Cl on S's site in 3R-MoS2 (space group R3m) (on the 3a site with 3 Mo neighbours at a mean 2.40 Å) was studied in r2SCAN+rVV10 with HSE06 band edges (remark: unreliable, as a larger cell changes the relaxation energy greatly; this method missed its lab check on levels), where its mean energy of the phonons coupled to hole capture by a centre of charge 0 equals 31 meV.